With r2SCAN-D4//ωB97X-D3(BJ), we obtain for the reactant complex of the gas-phase oxidative addition Rh(C2H4)2(acac) + HF → RhH(C2H4)2(acac)F (singlet; acac: acetylacetonate) (remark: not checked against measurements) an enthalpy at 298 K relative to the separated reactants of -43.3 kJ/mol.
Calculations on an intermediate of the gas-phase ligand exchange ReF6 + AlH(CH3)2 → ReHF5 + Al(CH3)2F (doublet, with both the old and the new bonds) with r2SCAN-D4//ωB97X-D3(BJ) (remark: not checked against measurements; strong spin-orbit coupling is left out) yield an enthalpy at 298 K relative to the separated reactants of -135.5 kJ/mol.
With PW6B95-D3(BJ)//ωB97X-D3(BJ), we obtain for the pre-reactive complex for the protonolysis reaction Ru(NH₂)F₄ + NH₃ → Ru(NH₂)₂F₃ + HF in the gas phase (calculated as a doublet) (remark: not checked against measurements) an enthalpy at 298 K relative to the separated reactants of -118.7 kJ/mol.
Calculations on the product-side complex along the gas-phase abstraction path from MoOCl₄ + GeH₃ to MoOCl₃ + GeH₃Cl (calculated as a doublet) with ωB97M-V//ωB97X-D3(BJ) (remark: not checked against measurements) yield an enthalpy at 298 K relative to the separated reactants of -273.2 kJ/mol.
With r2SCAN-D4//ωB97X-D3(BJ), we obtain for the reactant complex of the gas-phase protolysis NiCl2 + CH3SH → Ni(CH3S)Cl + HCl (triplet) (remark: not checked against measurements) an enthalpy at 298 K relative to the separated reactants of -99.5 kJ/mol.
Calculations on the reactant complex of the gas-phase abstraction Co(tmeda)Cl2 + NH2 → Co(CH3N(CH2)CH2CH2N(CH3)CH3)Cl2 + NH3 (triplet; tmeda: tetramethylethylenediamine) with PBE0-D3(BJ)//ωB97X-D3(BJ) (remark: not checked against measurements; spin-contaminated) yield an enthalpy at 298 K relative to the separated reactants of -75.9 kJ/mol.
Calculations on the reactant complex of the gas-phase protolysis Al(CH3CH(CH3)O)(CH3)2 + CH3SH → Al(CH3S)(CH3)2 + CH3CH(CH3)OH (S = 0) with r2SCAN-D4//ωB97X-D3(BJ) (remark: not checked against measurements) yield an enthalpy at 298 K relative to the separated reactants of -60.3 kJ/mol.
Calculations on the reactant complex of the gas-phase protolysis Ir(Me-amd)(CO)2 + HCl → IrCl(CO)2 + HMe-amd (singlet; HMe-amd: N,N'-dimethylacetamidine, Me-amd: N,N'-dimethylacetamidinate) with ωB97M-V//ωB97X-D3(BJ) (remark: not checked against measurements) yield an enthalpy at 298 K relative to the separated reactants of -30.1 kJ/mol.
Calculations on the post-reaction complex for the gas-phase silyl transfer Ga(CH₃)₃ + Si₂Cl₆ → Ga(SiCl₃)(CH₃)₂ + SiCl₃CH₃ (S = 0) with r2SCAN-D4//ωB97X-D3(BJ) (remark: not checked against measurements) yield an enthalpy at 298 K relative to the separated reactants of -87.6 kJ/mol.
Calculations on the product complex of the gas-phase ligand exchange Hf(N(CH3)2)4 + AlCl3 → Hf(N(CH3)2)3Cl + Al(N(CH3)2)Cl2 (S = 0) with PW6B95-D3(BJ)//ωB97X-D3(BJ) (remark: not checked against measurements) yield an enthalpy at 298 K relative to the separated reactants of -271.3 kJ/mol.
Calculations on the reactant complex of the gas-phase oxidative addition Cu(hfac) + CH3CH2I → Cu(C2H5)(hfac)I (singlet; hfac: hexafluoroacetylacetonate) with PBE0-D3(BJ)//ωB97X-D3(BJ) (remark: not checked against measurements) yield an enthalpy at 298 K relative to the separated reactants of -109.4 kJ/mol.
With PW6B95-D3(BJ)//ωB97X-D3(BJ), we obtain for the reactant complex of the gas-phase protolysis Cu(hfac)(cod) + CH3OH → Cu(CH3O)(cod) + Hhfac (singlet; Hhfac: hexafluoroacetylacetone (enol), cod: 1,5-cyclooctadiene, hfac: hexafluoroacetylacetonate) (remark: not checked against measurements) an enthalpy at 298 K relative to the separated reactants of -30.0 kJ/mol.
Calculations on the gas-phase MoH(O)₂Br + AlH₃ ligand-exchange product complex before dissociation into MoH₂(O)₂ and AlH₂Br (S = 0) with r2SCAN-D4//ωB97X-D3(BJ) (remark: not checked against measurements) yield an enthalpy at 298 K relative to the separated reactants of -173.8 kJ/mol.
With r2SCAN-D4//ωB97X-D3(BJ), we obtain for the pre-reactive complex for the protonolysis reaction Sn(OH)₂Cl₂ + H₂O → Sn(OH)₃Cl + HCl in the gas phase (S = 0) (remark: not checked against measurements) an enthalpy at 298 K relative to the separated reactants of -57.8 kJ/mol.
With r2SCAN-D4//ωB97X-D3(BJ), we obtain for the reactant complex of the gas-phase abstraction Ta((CH3)3CN)(N(CH3)2)3 + OH → Ta((CH3)3CN)(CH3NCH2)(N(CH3)2)2 + H2O (calculated as a doublet) (remark: not checked against measurements) an enthalpy at 298 K relative to the separated reactants of -227.5 kJ/mol.
With PBE0-D3(BJ)//ωB97X-D3(BJ), we obtain for the product complex of the gas-phase protolysis Ti(N(CH3)2)2Cl2 + N2H4 → Ti(N(CH3)2)(NH2NH)Cl2 + HN(CH3)2 (S = 0) (remark: not checked against measurements) an enthalpy at 298 K relative to the separated reactants of -73.1 kJ/mol.
Calculations on the reactant complex of the gas-phase protolysis In(CH3)3 + H2O2 → In(CH3)2(OOH) + CH4 (singlet) with PW6B95-D3(BJ)//ωB97X-D3(BJ) (remark: not checked against measurements) yield an enthalpy at 298 K relative to the separated reactants of -31.8 kJ/mol.
With PBE0-D3(BJ)//ωB97X-D3(BJ), we obtain for the reactant complex of the gas-phase insertion WH2Cp2 + SiF2 → WH(SiHF2)Cp2 (singlet) (remark: not checked against measurements) an enthalpy at 298 K relative to the separated reactants of -62.8 kJ/mol.
With PW6B95-D3(BJ)//ωB97X-D3(BJ), we obtain for the pre-reaction complex of the gas-phase ligand exchange Sn(CH₃)₂Cl₂ + Al(CH₃)₃ → Sn(CH₃)₃Cl + Al(CH₃)₂Cl (S = 0) (remark: not checked against measurements) an enthalpy at 298 K relative to the separated reactants of -47.3 kJ/mol.
With ωB97M-V//ωB97X-D3(BJ), we obtain for the pre-reactive complex for the protonolysis reaction Mo(NH₂)F₅ + NH₃ → Mo(NH₂)₂F₄ + HF in the gas phase (S = 0) (remark: not checked against measurements) an enthalpy at 298 K relative to the separated reactants of -68.2 kJ/mol.
Calculations on the pre-reaction complex of the gas-phase ligand exchange TaF₅ + SiCl(CH₃)₃ → TaClF₄ + SiF(CH₃)₃ (S = 0) with PW6B95-D3(BJ)//ωB97X-D3(BJ) (remark: not checked against measurements) yield an enthalpy at 298 K relative to the separated reactants of -51.3 kJ/mol.
Calculations on the reactant complex of the gas-phase protolysis Nb((CH3)3CN)(N(CH3)2)3 + N2H4 → Nb((CH3)3CN)(N(CH3)2)2(NH2NH) + HN(CH3)2 (S = 0) with PW6B95-D3(BJ)//ωB97X-D3(BJ) (remark: not checked against measurements) yield an enthalpy at 298 K relative to the separated reactants of -34.0 kJ/mol.
Calculations on the pre-reaction complex of the gas-phase ligand exchange InH₂Cl + BH₃ → InH₃ + BH₂Cl (S = 0) with r2SCAN-D4//ωB97X-D3(BJ) (remark: not checked against measurements) yield an enthalpy at 298 K relative to the separated reactants of -127.5 kJ/mol.
Calculations on the pre-reactive complex for the protonolysis reaction HfCl₄ + PH₃ → Hf(PH₂)Cl₃ + HCl in the gas phase (S = 0) with r2SCAN-D4//ωB97X-D3(BJ) (remark: not checked against measurements) yield an enthalpy at 298 K relative to the separated reactants of -39.5 kJ/mol.